{"compound": "isolated neutral Si–W diatomic system", "system": "lowest state found, positive when the dipole vector (− to +) points toward W", "method": "scalar-relativistic r2SCAN", "dipole moment (2 Å apart) [D]": 2.33, "dipole moment (2.2 Å apart) [D]": 2.48}
{"compound": "isolated neutral I–Xe diatomic system", "system": "lowest state found, positive when the dipole vector (− to +) points toward Xe", "method": "scalar-relativistic r2SCAN", "dipole moment (0.8 Å apart) [D]": -0.16, "dipole moment (0.9 Å apart) [D]": 0.26, "dipole moment (1 Å apart) [D]": 0.45, "dipole moment (1.1 Å apart) [D]": 0.71, "dipole moment (1.2 Å apart) [D]": 0.88, "dipole moment (1.3 Å apart) [D]": 0.93}